First-principles data

## monoclinic ZrO2, complex formed by a vacancy on the O sublattice and a N-for-O substitution (V_O–N_O), charge 0, spin 1/2, on the O site with 4 Zr at a mean 2.21 Å and the O site with 3 Zr at a mean 2.09 Å, about C1 symmetry, nucleus: Zr with 5 O at 2.09 to 2.18 Å and 1 N at 2.12 Å, 4.14 Å from the atom with the most spin
DD-PBE0 on HSE06 geometries results
remark: hardly checked against measurements for such a metal; the orbital term is left out, and may be large; the isotropic part lacks core polarization
b(⁹¹Zr) (axial hf coupling, A∥ = a + 2b): -7.10 MHz

## ordered Hf0.5Zr0.5O2 [Pc], C-for-O substitution (C_O), polar orthorhombic phase, Hf and Zr in alternate (001) planes, charge +1, spin 1/2, on the O site with 2 Hf and 2 Zr at a mean 2.19 Å, about C1 symmetry, nucleus: Zr with 7 O at 2.04 to 2.27 Å, 4.52 Å from the atom with the most spin
HSE06 results
remark: this charge is never the stable one; the isotropic part lacks core polarization
b(⁹¹Zr) (axial hf coupling, A∥ = a + 2b): -1.07 MHz